Computed values

cassiterite (SnO2), Ir-for-Sn substitution (Ir_Sn), charge +2, spin 1/2, about D2h symmetry, nucleus: Sn with 6 O at 2.05 to 2.12 Å, 3.22 Å from the atom with the most spin, mean of 2 alike by PBEsol on HSE06 geometries (remark: the isotropic part lacks core polarization) → isotropic ¹¹⁹Sn hyperfine coupling a 99.2 MHz, axial ¹¹⁹Sn hyperfine coupling b (A∥ = a + 2b) -1.40 MHz
monoclinic HfO2, Sn-for-Hf substitution neighboring a W-for-Hf substitution (Sn_Hf–W_Hf), charge 0, spin 1, about C1 symmetry, nucleus: Sn with 7 O at 2.03 to 2.35 Å, part of the defect, 3.41 Å from the atom with the most spin by DD-PBE0 on HSE06 geometries (remark: the isotropic part lacks core polarization) → isotropic ¹¹⁹Sn hyperfine coupling a -433 MHz, axial ¹¹⁹Sn hyperfine coupling b (A∥ = a + 2b) -4.50 MHz